Crystal & Space group & Case & Method & Remark & Result \\
\hline
ZrN & Fm-3m & Cu migration by the vacancy mechanism, on N's site, paired with a vacancy of N & RPBE on r²SCAN geometries & the same calculation in r2SCAN missed its lab check & activation energy of diffusion at a fixed vacancy concentration 2.73 eV \\
fully CH$_3$-functionalized Si(111), one CH$_3$ per top-layer atom & - & O atom (bonded to 2 Si of the surface) of reacted H2O2 (split into H2O (with no bond to the surface) and O (on Si)), adsorption density 0.87 nm⁻² & PBEsol ΔSCF on r²SCAN+rVV10 geometries & not checked against measurements; other products may be lower & O 1s binding energy shift relative to the O atom bonded to H and O in gas-phase H$_2$O$_2$ -6.07 eV \\